Compound  Space group  Case  Method  Result
Hg1 Mg3 S2 Te2  No. 156  (11$\bar{2}$0) face, 8.6 Å film  PET-OMat-S+D3(BJ) (machine-learned potential)  surface energy 0.4 J m-2
Hg1 Mg1 Te3 Zn1  No. 156  (11$\bar{2}$0) face, 9.0 Å film  HSE06@PBE  calculated E$_g$ (direct) 2.197 eV
Ir2 Ni1 Pt1 Si4  No. 6  Ga-for-Si substitution (Ga$_{Si}$) (site 4 of 4), 12.5% Ga  DFT (PBE)  mean density of states in a window of roughly ±0.4 eV centred on E$_F$ 0.263 states/eV per atom
orthorhombic platinum silicide  No. 62  (010) face, 5.4 Å film  DFT (LDA)  mean density of states in a window of roughly ±0.2 eV centred on E$_F$ 0.379 states/eV per atom